Pb2Mg2SSe3 (P4mm), at 1.5 GPa by r2SCAN => directional harmonic mean hole mass ⟨1/m_h*⟩⁻¹ 0.311 m0
Ca2Ga2O5 (Ima2), -2% biaxial strain in the (001) plane by PBEsol (remark: doubtful) => directional harmonic mean hole mass ⟨1/m_h*⟩⁻¹ 0.962 m0
NaLi2AgI4 (Aem2) by r2SCAN => directional harmonic mean hole mass ⟨1/m_h*⟩⁻¹ 1.167 m0, relative energy vs. I-42m ordering -1.139 meV/atom
Ca4H6BrCl (C2/m), -3% uniaxial strain along [010] by PBEsol => directional harmonic mean hole mass ⟨1/m_h*⟩⁻¹ 0.206 m0, energy difference ΔE with respect to the unstrained lattice 3.431 meV/atom, uniaxial stress σ (positive in tension) -2.377 GPa
SnGe2S3 (P21/m) by r²SCAN+rVV10 (remark: doubtful: the gap is so narrow that the bands may be inverted) => directional harmonic mean hole mass ⟨1/m_h*⟩⁻¹ 0.242 m0
FePSe (P21/c), +1.5% uniaxial strain along [001] by PBEsol (remark: doubtful: the gap is so narrow that the bands may be inverted) => directional harmonic mean hole mass ⟨1/m_h*⟩⁻¹ 0.928 m0
CaGa2Se2Te2 (Cccm), +3.6% biaxial strain in the (001) plane, other dimensions held by PBEsol => directional harmonic mean hole mass ⟨1/m_h*⟩⁻¹ 0.554 m0, energy difference ΔE with respect to the unstrained lattice 18.60 meV/atom, average in-plane stress (tensile positive) 2.760 GPa
HgInBr4 (P-1) by LDA => directional harmonic mean hole mass ⟨1/m_h*⟩⁻¹ 1.217 m0
Sn3PtS7Te (R3m), +2% uniaxial strain along [0001] by r2SCAN => directional harmonic mean hole mass ⟨1/m_h*⟩⁻¹ 0.870 m0, energy difference ΔE with respect to the unstrained lattice 2.860 meV/atom, uniaxial stress σ (positive in tension) 1.930 GPa
Al4C2SSe (I-4) by r2SCAN => directional harmonic mean hole mass ⟨1/m_h*⟩⁻¹ 0.465 m0, Hill shear modulus 71.88 GPa, Hill-averaged Young's modulus 178.8 GPa, single-crystal elastic constant C11 181.9 GPa, single-crystal elastic constant C12 79.37 GPa
Pb2Sn2HgS5 (Cm) by r2SCAN (remark: doubtful) => directional harmonic mean hole mass ⟨1/m_h*⟩⁻¹ 0.648 m0
C4H9N (P21/c) by r²SCAN+D3(BJ) (remark: doubtful) => directional harmonic mean hole mass ⟨1/m_h*⟩⁻¹ 3.075 m0
K4BeAsP (R3m) by SCAN (remark: doubtful) => directional harmonic mean hole mass ⟨1/m_h*⟩⁻¹ 2.712 m0
BaMg2P2 (I4/mmm) by PBEsol => directional harmonic mean hole mass ⟨1/m_h*⟩⁻¹ 0.493 m0
LaY2Al3O9 (Cm) by PBEsol (remark: doubtful) => directional harmonic mean hole mass ⟨1/m_h*⟩⁻¹ 4.342 m0
Mg7S5Se2 (R-3m) by LDA => directional harmonic mean hole mass ⟨1/m_h*⟩⁻¹ 0.533 m0
Mg2PbGeO4 (Cm) by r2SCAN (remark: doubtful) => directional harmonic mean hole mass ⟨1/m_h*⟩⁻¹ 2.748 m0
Ba2Si3O8 (C2/m) by r2SCAN => directional harmonic mean hole mass ⟨1/m_h*⟩⁻¹ 2.862 m0
LaCsSe2 (R-3m) by SCAN+rVV10 => directional harmonic mean hole mass ⟨1/m_h*⟩⁻¹ 0.667 m0
Li3MoO3H3 (R3) by r2SCAN (remark: doubtful) => directional harmonic mean hole mass ⟨1/m_h*⟩⁻¹ 3.319 m0
CH4N2Te (P21212), at 0.5 GPa by r²SCAN+D3(BJ) => directional harmonic mean hole mass ⟨1/m_h*⟩⁻¹ 0.837 m0
ordered W0.75Mo0.25O3 (Pmmm) by r2SCAN (remark: doubtful) => directional harmonic mean hole mass ⟨1/m_h*⟩⁻¹ 1.668 m0
CaO2 (C2/c) by r2SCAN (remark: doubtful) => directional harmonic mean hole mass ⟨1/m_h*⟩⁻¹ 2.437 m0
perovskite KZnF3, +1.2% biaxial strain in the (110) plane by WC (remark: doubtful) => directional harmonic mean hole mass ⟨1/m_h*⟩⁻¹ 1.130 m0
ICl3 (P-1), at 1 GPa by r²SCAN+rVV10 => directional harmonic mean hole mass ⟨1/m_h*⟩⁻¹ 2.007 m0
LuAgS2 (I41md), at 3 GPa by BLYP+D3 (remark: doubtful) => directional harmonic mean hole mass ⟨1/m_h*⟩⁻¹ 0.453 m0
C2H4N2S2 (P21/c), at 4 GPa by r²SCAN+D4 => directional harmonic mean hole mass ⟨1/m_h*⟩⁻¹ 2.387 m0
WO3 (P-421m), -1.6% uniaxial strain along [001] by HSE06 (remark: doubtful) => directional harmonic mean hole mass ⟨1/m_h*⟩⁻¹ 1.607 m0
ZnSnS3 (R-3) by rev-vdW-DF2 => directional harmonic mean hole mass ⟨1/m_h*⟩⁻¹ 0.523 m0
AgNa2VSe4 (I-42m), on the lattice of KNa2VSe4 by rSCAN => directional harmonic mean hole mass ⟨1/m_h*⟩⁻¹ 0.854 m0
C6H6S6 (P21/c) by r2SCAN => directional harmonic mean hole mass ⟨1/m_h*⟩⁻¹ 3.530 m0
BaSr2O3 (C2/c) by PBEsol => directional harmonic mean hole mass ⟨1/m_h*⟩⁻¹ 1.594 m0, Hill shear modulus 49.42 GPa, Hill-averaged Young's modulus 124.5 GPa, highest zone-center phonon frequency of the computed cell 414.5 1/cm, relative energy vs. Immm ordering -0.551 meV/atom, Poisson's ratio (Voigt–Reuss–Hill average) 0.260